DFT results

ordered Mg$_{0.25}$Zn$_{0.75}$Se [Amm2] was studied in HSE12s (remark: doubtful: it includes the strain energy of another functional's geometry), where its energy relative to the composition-weighted average of MgSe and ZnSe in their P42/mnm forms equals 7.519 meV/atom.